PBE0-D3(BJ)//ωB97X-D3(BJ) gives gaseous NSi2H6 (name: disilylaminyl radical) (remark: not checked against measurements) a VIE of 9.59 eV, an AIE (cation rearranges) of 5.86 eV, a vertical electron affinity EA_v of 2.31 eV and a VDE (anion) of 3.27 eV.
PBE0-D3(BJ)//ωB97X-D3(BJ) gives gaseous In(OH)3 (name: trihydroxoindium) (remark: not checked against measurements) a VIE of 10.84 eV, an adiabatic ionisation energy of 10.10 eV, a vertical electron affinity EA_v of 0.51 eV, an electron affinity (adiabatic) of 1.31 eV and a VDE (anion) of 2.46 eV.
r2SCAN-D4//ωB97X-D3(BJ) predicts that gaseous RhI3 (name: rhodium triiodide) (remark: not checked against measurements; a ground state's spin is unsure) has a VIE of 8.29 eV, an AIE (cation rearranges) of 8.85 eV and an electron affinity (adiabatic) of 3.73 eV.
r2SCAN-D4//ωB97X-D3(BJ) predicts that gaseous CClBrI (name: bromochloroiodomethyl radical) (remark: not checked against measurements) has a VIE of 7.92 eV, a vertical electron affinity EA_v of 0.83 eV, an electron affinity (adiabatic) of 2.22 eV and a VDE (anion) of 3.04 eV.